Calculated properties

[rev-vdW-DF2] Al(CH3CH(CH2)CH3)(N(CH3)2) adsorbed on Al/Sc-terminated Al3Sc(111): net atoms-in-molecules (AIM) charge of the adsorbate = -0.04 e, ΔΦ_ads at an area of 1.16 nm² per adsorbate = -0.47 eV, wavenumber of the stiffest harmonic adsorbate mode = 2998 cm-1
[r2SCAN+rVV10] atomic F adsorbed on Ir(111), with a quarter layer of O in fcc hollows (2×2), 0.98/nm² coverage: net QTAIM charge of the adsorbate = -0.58 e, change in work function on adsorption (ΔΦ) = 0.37 eV, absolute value of the Hirshfeld magnetic moment on the adsorbate = 0.00 Bohr magnetons